1. tetragonal PtS(112) covered by tetragonal AgAlS$_2$(110): r²SCAN+rVV10 with HSE06 band edges ΔE$_v$ (AgAlS$_2$ relative to PtS) -0.79 eV, ΔE$_c$ (AgAlS$_2$ relative to PtS) 0.84 eV
2. Fm-3m BaO(100) on Pnnm RuAs2(101): r²SCAN+rVV10 with HSE06 band edges ΔE$_v$ (BaO relative to RuAs$_2$) -1.94 eV, ΔE$_c$ (BaO relative to RuAs$_2$) 0.29 eV
3. C2/m MgV2O6(10-1) on Pnma GeS(100): r²SCAN+rVV10 with HSE06 band edges ΔE$_v$ (MgV$_2$O$_6$ relative to GeS) -3.06 eV, ΔE$_c$ (MgV$_2$O$_6$ relative to GeS) -0.77 eV
4. P63cm YInO3(11-20) on P-3m1 ZrS2(0001): r²SCAN+rVV10 with HSE06 band edges ΔE$_v$ (YInO$_3$ relative to ZrS$_2$) -0.25 eV, ΔE$_c$ (YInO$_3$ relative to ZrS$_2$) 1.65 eV